Crystal & Symmetry & System & Functional & Remark & Energy relative to the R-3 order [meV/atom] \\
\hline
ZnSiCl6 & P-3 & - & DFT (PBE) & - & -44.43 \\
AlGaO$_{3}$ & R32 & R32 atomic arrangement with 75% mixed pairs & SevenNet-l3i5 (machine-learned potential) & - & 4.774 \\
GaInO$_{3}$ & R32 & R3 atomic arrangement with 75% mixed pairs & LAK & doubtful: it includes the strain energy of another functional's geometry & 21.13 \\